Simulation summary

r2SCAN run on V_O–2F complex near the a-SiO₂/a-InGaZnO₄ interface in model 2, 2.3 Å into the amorphous InGaZnO4 from interface 1 (remark: one site in one model; the defect moves or rebonds away from this site; an unsure charge correction; a lower structure may be missing; not checked against measurements) finished: passivation energy gain relative to 2 free F atoms (positive = bound), for the Fermi level at EV in a-InGaZnO₄ = 5.76 eV, binding energy against dissociation into 2 free F atoms (positive = bound), at EF = EV + Eg/2 of amorphous InGaZnO₄ = 7.27 eV, total detachment energy of 2 F to free atoms, Fermi level at the conduction band edge of amorphous InGaZnO₄ = 8.78 eV